Within r²SCAN, the (010) surface of CsNa2F3 (Immm) (4.6 Å film) is found to have a conduction band minimum below the vacuum level of 0.60 eV.
The (100) surface of RbTl2F7 (Cmmm, #65) (thickness t = 10.3 Å) was studied in N12, where its conduction band minimum below the vacuum level equals 6.21 eV.
Within r²SCAN, the (100) surface of BaHgAsF (P4/nmm, #129) (thickness t = 6.7 Å) is found to have a conduction band minimum below the vacuum level of 3.18 eV.
The (001) surface of tolovkite (IrSbS) (P213) (9.0 Å film) was studied in GGA-PBEsol, where its conduction band minimum below the vacuum level equals 4.69 eV.
The (11-20) surface of KInO2 (P63/mmc, #194) (thickness t = 8.3 Å) was studied in HSE, where its conduction band minimum below the vacuum level equals 1.72 eV.
The (11-20) surface of LiMnIrO6 (P312, #149) (thickness t = 5.0 Å) was studied in HISS (remark: doubtful: this k-mesh is coarse for a metal), where its conduction band minimum below the vacuum level equals 6.14 eV.
The (010) surface of ordered In0.25Ga0.75P0.25As0.75 (P1, #1) (thickness t = 6.0 Å) was studied in r²SCAN, where its conduction band minimum below the vacuum level equals 4.69 eV.
Within DFT-LDA, the (110) surface of GaAlBi2 (I-42d) (9.0 Å film) is found to have a conduction band minimum below the vacuum level of 3.81 eV.
Within HSE, the (001) surface of orthorhombic GdVO3 (thickness t = 7.9 Å) (remark: not the ground state; doubtful) is found to have a conduction band minimum below the vacuum level of 2.12 eV.
Within SOGGA, the (10-11) surface of PbMn2Cl6 (P-31m, #162) (thickness t = 12.4 Å) is found to have a conduction band minimum below the vacuum level of 4.15 eV.
Within PBEsol+SOC, the (001) surface of GdRuO4 (P21/c, #14) (thickness t = 3.6 Å) (remark: not the ground state) is found to have a conduction band minimum below the vacuum level of 4.42 eV.
Within HSE, the (001) surface of SrCuS2 (Cmcm, #63) (thickness t = 4.5 Å) is found to have a conduction band minimum below the vacuum level of 4.44 eV.